Simulation summary

wurtzite BeO in P6<sub>3</sub>mc, nickel at the beryllium position; r2SCAN; closest nickel–oxygen distance, charge state -1 1.93 Å; nickel displacement from the lattice site in the -1 charge state 0.03 Å; closest nickel–oxygen distance, charge state -2 1.85 Å; nickel displacement from the lattice site in the -2 charge state 0.42 Å
underdense amorphous InGaZnO<sub>4</sub> of density 4.75 g/cm³, O atom (neighbours In at 2.06 Å (which has 3 O), Ga at 2.12 Å (5 O), In at 2.15 Å (6 O), In at 2.34 Å (5 O); 3.04 Å from the defect) at an O vacancy (charge +1; the missing O was bonded to 1 In, 1 Ga and 1 Zn; nearest metals In at 1.8 Å, Zn at 2.0 Å, Ga at 2.8 Å, In at 3.6 Å and Zn at 4.0 Å); r2SCAN (remark: a learned potential made the glass; this form is never the stable one in HSE06); s-orbital spin population in the atom's PAW sphere 0.004 electrons; p-orbital spin population in the atom's PAW sphere 0.066 electrons
the reaction Ti(NH)Br* → Ti(HBr)N* on N/Ti-terminated TiN(100); RPBE//rev-vdW-DF2 (remark: this method puts whole depositions too far uphill); reaction energy relative to isolated adsorbed species, without coadsorbate interactions 2.84 eV
m-HfO<sub>2</sub>, nitrogen interstitial, total magnetic moment 0 μB for q = +1 and 1 μB for q = 0, metastable configuration at q = 0; DD-r2SCAN (remark: depends on the cell's size; such values missed their lab check); Franck–Condon shift d<sub>FC</sub> in charge state +1, from the geometry of charge state 0 1.07 eV; Huang–Rhys factor on the q = +1 potential energy surface, starting from the q = 0 structure 26; effective phonon energy ħΩ in charge state +1, along the +1/0 configuration coordinate 35 meV; effective phonon energy ħΩ in charge state 0, along the +1/0 configuration coordinate 31 meV
amorphous SiO<sub>2</sub> surface with an OH density of 4.1 nm⁻², reaction O-H* + Ru(dmpd)2 → O-Ru(dmpd)* + Hdmpd (Ru(dmpd)2 = bis(2,4-dimethylpentadienyl)ruthenium) at a full inhibitor layer of bis(dimethylamino)dimethylsilane (bound by SiMe2(NMe2)2 + H* → SiC4H12N* + C2H7N; 2.1 per nm²), less one molecule per cell,, cell footprint 1.45 nm², gas pressure set to 10 Pa; transition-state theory on r2SCAN+rVV10 (remark: not checked against measurements; one patch of a glass that a learned potential made; the reference layer relaxed to a lower form; the slab has a lower form; with estimated vibrations); base-10 logarithm of the per-site net rate in s⁻¹ at 150 °C, assuming no competing reactions -7.6; base-10 logarithm of the per-site net rate in s⁻¹ at 250 °C, assuming no competing reactions -6.2; base-10 logarithm of the per-site net rate in s⁻¹ at 350 °C, assuming no competing reactions -5.4
a-InGaZnO (In:Ga:Zn = 3:1:1), O atom (neighbours Zn at 2.01 Å (which has 4 O), In at 2.15 Å (5 O), Zn at 2.22 Å (4 O), In at 2.22 Å (4 O); 3.47 Å from the defect) at an O vacancy (charge +1; the missing O was bonded to 4 In; nearest metals In at 2.1 Å, In at 2.2 Å, In at 2.5 Å, In at 2.6 Å and In at 3.6 Å); HSE06 on r2SCAN geometries (remark: a learned potential made the glass; the structure isn't a minimum in HSE06; this form is never the stable one in HSE06); s-orbital spin population in the atom's PAW sphere 0.010 electrons; p-orbital spin population in the atom's PAW sphere 0.092 electrons
Cu<sub>2</sub>O(100) slab with 5.6 bridge-bonded OH per nm² (native Cu oxide model), reaction HfCl4 → HfCl3* + Cl* (with one of the surface's OH pulled off it and onto the Hf), 1.43 nm² supercell; HSE06-D3(BJ)//r2SCAN+rVV10 (remark: r2SCAN+rVV10 missed its lab check on barriers; a lower path may exist); reaction barrier from the adsorbed state 0.64 eV; saddle-point energy relative to the isolated reactants -1.28 eV
diamond cubic Si, platinum-aluminum pair (Pt<sub>Si</sub>–Al<sub>Si</sub>), charge 0, spin 1/2, about C1 symmetry, nucleus: Si with 4 Si at 2.35 to 2.36 Å, 3.78 Å from the atom with the most spin; PBEsol on HSE06 geometries (remark: the isotropic part lacks core polarization); Fermi-contact hyperfine coupling a for silicon-29 -15.9 MHz; silicon-29 dipolar hyperfine coupling constant (A∥ − A<sub>iso</sub>)/2 -3.37 MHz
electron-impact ion-pair formation of Ru⁺ and S⁻ from gas-phase RuS; CCSD(T)//ωB97X-D3(BJ) (remark: not checked against measurements; includes a large, rough spin-orbit shift; an atom's spin-orbit lowering may be too small); thermochemical threshold at 0 K 9.18 eV
gas-phase reaction WO(NEtMe)4 → WO(NEtMe)3 + NEtMe; ωB97M-V//PBE0-D3(BJ) (remark: not checked against measurements); reaction enthalpy for bond cleavage at 298 K 225.9 kJ mol⁻¹; reaction free energy at 298 K and 1 bar 152 kJ mol⁻¹; reaction free energy at 500 K and 1 bar 102 kJ mol⁻¹; reaction free energy at 700 K and 1 bar 54 kJ mol⁻¹
Xe + Ba system (two neutral atoms in free space), CM-frame energies, classical scattering off the repulsive wall of the lowest electronic state found; scalar-relativistic CCSD(T) (remark: not checked against measurements); σ<sub>MT</sub>(E = 100 eV) 7.22 Å²; σ<sub>MT</sub>(E = 300 eV) 4.25 Å²
a-InGaZnO (In:Ga:Zn = 5:1:6), Zn atom (bonded to 4 O at 1.96 to 2.02 Å), quenched structure 2, no defects; HSE06 on r2SCAN geometries (remark: such values missed their lab check; a learned potential made the glass; the sign means little, as η is near 1); zinc-67 quadrupolar coupling C_Q 18.3 MHz
reaction Al(iPr-amd)(C2H5)2* → Al(iPr-amd)(C2H5)* + C2H5* on Al/Ni-terminated NiAl(110), iPr-amd: N,N'-diisopropylacetamidinate; harmonic transition-state theory on RPBE//rev-vdW-DF2; log10 of the site-normalized backward rate constant in s⁻¹ at unit coverages, 300 °C 3.9; log10 of the reactive sticking coefficient at 300 °C -22.9
gas-phase dissociative ionization e⁻ + Si(NHtBu)2 → Si(NHtBu) + NHtBu⁺ (rearranged) + 2 e⁻; r2SCAN-D4//ωB97X-D3(BJ) (remark: not checked against measurements); thermochemical threshold at 0 K 8.74 eV
CH<sub>3</sub>C(CH<sub>2</sub>)N* on the Si-terminated hexagonal MoSi<sub>2</sub>(10-11) surface; optB88-vdW//rev-vdW-DF2 (remark: the same calculation in rev-vdW-DF2 missed its lab check); ΔE<sub>f</sub> (vs. CH<sub>4</sub>(g), NH<sub>3</sub>(g), H<sub>2</sub>(g)) 1.92 eV
wurtzite GaN in P6<sub>3</sub>mc, vacancy-arsenic pair (v<sub>N</sub>–As<sub>N</sub>), charge -1, atom: N with 4 Ga at 1.89 to 2.00 Å, 3.4 Å from the defect; r2SCAN ΔSCF (remark: such values missed their lab check); N 1s BE shift vs. pristine crystal -0.87 eV; N 1s initial-state CLS vs. defect-free bulk -0.73 eV; screening contribution to the N 1s binding-energy shift with respect to the pristine crystal -0.14 eV
the gas-phase abstraction Ir(MeCp)(cod) + CH3 → Ir(cyclo[CH2CH2CHCHCH2CHCHCH])(MeCp) + CH4, cod: 1,5-cyclooctadiene; r2SCAN-D4//ωB97X-D3(BJ) (remark: the same calculation in ωB97M-V missed its lab check on activation energies); Δ‡H at 298 K (doublet PES, referenced to separated reactants) 18.1 kJ mol⁻¹
monoclinic (P21/c) ZrO2 with La on 6.25% of the cation sites and compensating vacancies on 1.56% of the O sites, clamped to the polar phase's (001) plane at -2% biaxial strain, in its own lowest orientation, one quasi-random Zr30La2O63 cell; PBEsol (remark: not checked against measurements); shortest cell edge in the pseudocubic setting 4.975 Å; median of the three pseudocubic lattice parameters 5.179 Å; longest pseudocubic lattice parameter 5.379 Å
a-In-Zn-O (cation ratio In:Zn = 1:1), In atom (bonded to 5 O at 2.07 to 2.18 Å), quenched structure 1, no defects; HSE06 on r2SCAN geometries (remark: such values missed their lab check, which had only other elements; a learned potential made the glass); C_Q (e²qQ/h) of ¹¹⁵In 96 MHz
PtSi in Pnma, free-standing 1.03 nm diameter [010] nanowire, 20 atoms per repeat, as Pt10Si10; r2SCAN (remark: this method missed its lab check on elements' work functions); Φ 4.83 eV
wz-GaN:Mg,Ti with 8.33% Mg and 8.33% Ti as percentages of all cation sites, (0001) film, biaxial strain ε = -2%, one quasi-random cation arrangement in a Ga<sub>40</sub>Mg<sub>4</sub>Ti<sub>4</sub>N<sub>48</sub> cell; LDA (remark: not checked against measurements); longitudinal wave velocity along the c axis at constant electric displacement 8.15 km s⁻¹
pair of bare Ru(0001) and, as its reference, amorphous TiO<sub>2</sub> with 4.1 OH/nm², initial uptake of tricarbonyl(trimethylenemethane)ruthenium after the inhibitor butanal (100 Pa; a full layer wherever it stays), at 10 Pa precursor; transition-state theory on optB88-vdW//r2SCAN+rVV10 (no better than guessing on published processes) (remark: r2SCAN+rVV10 missed its lab check on sticking probabilities; first steps on ideal surfaces, not a film's selectivity; one patch of a glass that a learned potential made; this approach missed its lab check on selectivity; uptake on Ru(0001) may be too high; uptake on TiO2 is rough); log10 of the uptake selectivity for Ru(0001) over TiO<sub>2</sub> (ratio of rates) at 150 °C -2.5; log10 of the uptake selectivity for Ru(0001) over TiO<sub>2</sub> (ratio of rates) at 250 °C -1.9
Pt<sub>5</sub>CdP in P4/mmm, r2SCAN-relaxed structure; r2SCAN + SOC + Boltzmann transport with a constant relaxation time (remark: the same calculation in r2SCAN missed its lab check on Hall coefficients for a constant mean free path; a component's sign depends on the scattering that is assumed); ordinary Hall effect (OHE) coefficient in a weak a-axis magnetic field at 295 K (negative for electrons) 3.99 ×10⁻¹⁰ m³/C; initial slope dρ_H/dB of the ordinary Hall resistivity at 295 K for B ∥ c (negative if electron-like) -0.672 ×10⁻¹⁰ m³/C; directionally averaged low-field Hall coefficient R<sub>0</sub> at T = 295 K 2.44 ×10⁻¹⁰ m³/C
metathesis reaction GeCl<sub>4</sub> + SiH<sub>2</sub>I<sub>2</sub> → GeCl<sub>3</sub>I + SiH<sub>2</sub>ClI in the gas phase; transition-state theory with Eckart tunneling on ωB97M-V//ωB97X-D3(BJ) (remark: not checked against measurements); common logarithm of the high-pressure limiting rate coefficient in cm³ molecule⁻¹ s⁻¹ at 100 °C -36.0; common logarithm of the high-pressure limiting rate coefficient in cm³ molecule⁻¹ s⁻¹ at 200 °C -31.5; common logarithm of the high-pressure limiting rate coefficient in cm³ molecule⁻¹ s⁻¹ at 300 °C -28.6; common logarithm of the high-pressure limiting rate coefficient in cm³ molecule⁻¹ s⁻¹ at 400 °C -26.6